r²SCAN run on Ag2 O7 Ru2 [C2/m] finished: u_rms(O) along a at 298 K = 0.123 Å, b-axis RMS displacement of O at 298 K = 0.179 Å, rms displacement of O along c at 298 K = 0.161 Å
r²SCAN run on K3 Li1 Si4 [Pnma] finished: u_rms(Si) along a at 298 K = 0.137 Å, b-axis RMS displacement of Si at 298 K = 0.157 Å, rms displacement of Si along c at 298 K = 0.145 Å
r2SCAN+rVV10 run on N2 Nd4 Te3 [Pnma] finished: u_rms(Te) along a at 298 K = 0.099 Å, b-axis RMS displacement of Te at 298 K = 0.109 Å, rms displacement of Te along c at 298 K = 0.097 Å
r²SCAN run on Ba3HfIr2O9 [P63/mmc] finished: rms displacement of Ba along c at 298 K = 0.084 Å, rms displacement of Ba perpendicular to c at 298 K = 0.078 Å, rms displacement of Hf along c at 298 K = 0.052 Å, rms displacement of Hf perpendicular to c at 298 K = 0.054 Å, rms displacement of Ir along c at 298 K = 0.048 Å, rms displacement of Ir perpendicular to c at 298 K = 0.051 Å
r2SCAN+U run on α-Fe2O3 [R-3c] finished: rms displacement of Fe along c at 298 K = 0.066 Å, rms displacement of Fe perpendicular to c at 298 K = 0.062 Å, rms displacement of O along c at 298 K = 0.073 Å, rms displacement of O perpendicular to c at 298 K = 0.068 Å
r²SCAN run on Al4 Ga1 P5 [Imm2] finished: u_rms(Ga) along a at 298 K = 0.083 Å, b-axis RMS displacement of Ga at 298 K = 0.085 Å, rms displacement of Ga along c at 298 K = 0.084 Å, u_rms(Al) along a at 298 K = 0.083 Å, b-axis RMS displacement of Al at 298 K = 0.084 Å, rms displacement of Al along c at 298 K = 0.084 Å
r2SCAN+U run on CrTiMoO6 [P42nm] finished: rms displacement of O along c at 298 K = 0.065 Å, rms displacement of O perpendicular to c at 298 K = 0.071 Å
r2SCAN+U run on Al1 Ga1 Ni1 O4 [Imma] finished: u_rms(Al) along a at 298 K = 0.063 Å, b-axis RMS displacement of Al at 298 K = 0.057 Å, rms displacement of Al along c at 298 K = 0.057 Å, u_rms(O) along a at 298 K = 0.064 Å, b-axis RMS displacement of O at 298 K = 0.063 Å, rms displacement of O along c at 298 K = 0.062 Å